* amorphous SiO₂ bearing 4.1 OH per nm², with adsorbed RuO₄, coverage 0.69 per nm², intact: r2SCAN+rVV10 (remark: one small patch, and a learned potential made the glass; the surface is metastable, as it has a lower form) shortest nonbonded Ru···O distance between adsorbate Ru and surface O 3.25 Å, maximum change in Ru–O bond length upon adsorption 0.010 Å
* interstitial Ba impurity in hydrogenated silicon nitride dielectric (amorphous SiN:H, [H] = 20 at.%), charge 0, mean over cells' lowest sites: DFT (r2SCAN) (remark: the glass is a bond-switching model) net Bader charge of Ba 1.56 e, total magnetic moment 0 μB
* a 3-atom Au cluster on bare tetragonal W2N(001), of the β-Mo2N type, lowest flat-lying form: DFT (PBEsol) (remark: the surface is metastable, as it has a lower form; the flat form isn't level) minimum Au-Au interatomic distance in the cluster 2.59 Å, d_min(W_surf) 2.64 Å, net Bader charge of the cluster -1.36 e, sum of the Hirshfeld spin moments of the cluster atoms 0.0 μB, adhesion energy from a single-point free-cluster reference at the supported geometry (positive if bound) 7.89 eV
* wurtzite GaN with Er on 50% of the cation sites, stress-free, one quasi-random Ga24Er24N48 cell: DFT (r2SCAN) (remark: not checked against measurements) a lattice parameter 3.529 Å, cell parameter c 5.256 Å
* clean (0001)-oriented α-Al₂O₃ surface, surface O atom (bonded to 2 Al, and to Si of the adsorbate; 0.1 Å above the adsorbate-free surface's top heavy atom; one of 3 alike) beside reacted SiBr4 (split into Br3Si (on Al and O) and Br (on Al)), coverage 0.73 per nm²: r2SCAN on r2SCAN+rVV10 geometries (remark: other products may be lower) Bader charge on O in the ground state -1.66 e, atoms-in-molecules (AIM) charge on O with the core vacancy present and its charge counted -0.97 e
* CoSi₂ (Fm-3m), freestanding 0.75-nm-thick (110)-oriented thin film, 4 atomic layers, with 5 F atoms/nm² adsorbed in an ordered layer on the top face: DFT (r2SCAN) Fermi-level DOS normalized per conductor atom 0.452 states/(eV atom)
* gas-phase reaction AlMe2(SiH3) → AlMe2 + SiH3: CCSD(T)//PBE0-D3(BJ) (remark: not checked against measurements) reaction enthalpy for bond cleavage at 298 K 294.6 kJ/mol
* amorphous InGaZnO₄ cooled from the melt at 3 K/ps, Ga atom (bonded to 5 O at 1.80 to 2.19 Å), defect-free, quenched sample 7: LAK on r2SCAN geometries (remark: such values missed their lab check; a learned potential made the glass) C_Q (e²qQ/h) of ⁷¹Ga 20.1 MHz
* an O vacancy near the interface of amorphous Al2O3 on amorphous SiO2, 2.6 Å into the amorphous Al2O3 from interface 1, at a site bonded to 3 Al, Fermi level at the VBM of amorphous Al2O3, against O2 molecules: hybrid DFT (HSE06) (remark: one site in one model; not converged with the cell's size; not checked against measurements) formation energy of the -2 charge state 16.71 eV
* gas-phase electron-impact dissociative ionization e + BCl(OH) → BCl⁺ + OH + 2e: PBE0-D3(BJ)//ωB97X-D3(BJ) (remark: not checked against measurements) 0 K thermochemical limit for the reaction 14.53 eV
* Si dangling bond bonded to two C atoms and one N atom near the interface between nitrided SiO₂ and 4H-SiC(11-20), 0.6 Å into the 4H-SiC from interface 1, total charge 0, reaction: Si• + HCl → Si-Cl + H: HISS (remark: one path at one site in one model; the products have a lower arrangement; not checked against measurements) FS energy referenced to the separated reactants, neutral dangling bond and gas-phase HCl 0.53 eV
* Rh (Fm-3m), under a constant hydrostatic pressure of 4 GPa, in shear on (111) along [11-2], other stresses relaxed, stress and strain counted from the hydrostatic state: DFT (r2SCAN) Rh–Rh distance for the most elongated Rh–Rh neighbor pair under 14% shear strain 2.875 Å, Rh–Rh distance for the most elongated Rh–Rh neighbor pair under 17.5% shear strain 2.936 Å
* gaseous AlCl2(SMe2), name: dichloro(dimethyl sulfide)aluminium: ωB97M-V//ωB97X-D3(BJ) (remark: not checked against measurements) EA (adiabatic, anion made up of loosely associated fragments) 1.85 eV
* gaseous ZnS, name: zinc monosulfide: ωB97X-D3(BJ) Zn–S interatomic distance 2.049 Å
* Ru (Fm-3m), substitutional As on the Ru site at the (111) intrinsic stacking fault: r2SCAN (VASP) relaxation volume far from the fault 1.8 Å3
* Mo_Se–V_Se complex with both defects in the same Se plane of free-standing monolayer 2H-MoSe₂: hybrid DFT (HSE06) (remark: the spin is unsure; may be a broken-symmetry spin state; such sites, shapes and spins missed their lab check) net spin polarization N_↑ − N_↓ in the 0 charge state 0.0 μB
* two-atom system of uncharged Sc and Cr in free space, lowest electronic state found, relative to the separate atoms: scalar-relativistic PBE0 (remark: not checked against measurements) V(r = 1.1 Å) 37.32 eV, V(r = 1.2 Å) 22.45 eV, V(r = 1.3 Å) 13.23 eV, V(r = 1.4 Å) 7.304 eV, V(r = 1.5 Å) 3.883 eV, V(r = 1.6 Å) 2.029 eV
* NH-covered N-terminated ε-TaN(10-11) surface, 1.12 nm² cell: rev-vdW-DF2 (remark: not checked against measurements; the surface itself rearranges; a forced packing, past saturation) adsorbate formation energy averaged over the layer, 16.1 nm⁻², with chemical potentials set by NH₃(g) and H₂(g) 0.54 eV, adsorbate formation energy averaged over the layer, 17.0 nm⁻², with chemical potentials set by NH₃(g) and H₂(g) 0.65 eV
* alpha-Si₃N₄ (P31c), sodium interstitial (Naᵢ): DFT (r2SCAN) (remark: this charge state isn't settled) distance between Na and its nearest neighbor N in the -1 charge state 2.36 Å
* amorphous In-Ga-Zn oxide (In:Ga:Zn = 1:1:2), Ga atom (bonded to 5 O; 2.94 Å from the defect) at interstitial H (charge -1; as a hydroxyl; nearest metals Zn at 2.3 Å, Zn at 2.4 Å, In at 2.5 Å, Ga at 2.6 Å and Ga at 2.8 Å): LAK on r2SCAN geometries (remark: such values missed their lab check; a learned potential made the glass; it may ionize in a larger cell; metals trap two of the electrons, and in HSE06 such forms are almost never as stable as charge +1) C_Q (e²qQ/h) of ⁷¹Ga -28.6 MHz
* Co (P63/mmc), cleavage through a sheet of Ni on Co sites in the (0001) plane, 4.78 Ni per nm² or 1 per 4 primitive cells of the plane, neutral cell, cut between atomic planes 1.98 Å apart: DFT (PBEsol) largest magnetic moment on any atom after rigid separation by 0.25 Å 1.72 μB, largest magnetic moment on any atom after rigid separation by 0.45 Å 1.74 μB, largest magnetic moment on any atom after rigid separation by 0.53 Å 1.75 μB, largest magnetic moment on any atom after rigid separation by 0.65 Å 1.76 μB, largest magnetic moment on any atom after rigid separation by 0.9 Å 1.77 μB, largest magnetic moment on any atom after rigid separation by 1.4 Å 1.78 μB
* single La vacancy at the La-terminated (331) surface of C15 Al₂La, ideal cut, lowest-energy termination: RPBE (remark: the same calculation in r2SCAN missed its lab check on pure metals' adatoms; this ideal face wouldn't be stable in equilibrium) energy barrier to migration parallel to [-110] 1.64 eV, Q_∥ (E_f + E_m) for diffusion parallel to [-110], stoichiometric crystal at 300 °C 2.60 eV
* two-atom system of uncharged Hf and W in free space, lowest electronic state found, relative to the separate atoms: scalar-relativistic r2SCAN (remark: not checked against measurements; lacks spin-orbit coupling, which matters here) V(r = 1.1 Å) 152.3 eV, V(r = 1.2 Å) 91.24 eV, V(r = 1.3 Å) 54.23 eV, V(r = 1.4 Å) 31.54 eV, V(r = 1.5 Å) 17.71 eV, V(r = 1.6 Å) 9.225 eV
* interstitial O at the asymmetric 52.2° grain boundary (3 -4 0)/(2 -11 10) (Σ75) in fcc Ir, site ranked 42 of 132 from the most stable by a learned potential, 0.9 solute atoms per nm²: PBEsol + Landauer transport (remark: the same calculation in r2SCAN missed its lab check on pure metals' clean boundaries) solute contribution to the specific grain boundary resistance 0.049 fΩ m², AR 0.621 fΩ m², mean probability of electron backscattering into the (3 -4 0) grain for incidence from that grain 56.3 %, mean probability of electron backscattering into the (2 -11 10) grain for incidence from that grain 55.6 %, Landauer–Büttiker conductance per unit area 0.9004 ×10¹⁵ S/m²